Computed values

With hybrid DFT (HSE06), we obtain for a complex of an interstitial iron atom and an interstitial hydrogen atom in Si (q = 0, S = 3/2, approximate Cs symmetry) a net unpaired spin on all iron atoms combined of 2.78 electrons, a net unpaired spin on all hydrogen atoms combined of 0.02 electrons and a net unpaired spin on all silicon atoms combined of 0.21 electrons. Calculations on an interstitial iron atom in m-HfO₂ (q = -1, S = 1/2, approximately C1 symmetry) with PBEsol on HSE06 geometries yield a net unpaired spin on all iron atoms combined of 1.18 electrons, a net unpaired spin on all hafnium atoms combined of -0.19 electrons and a net unpaired spin on all oxygen atoms combined of 0.01 electrons.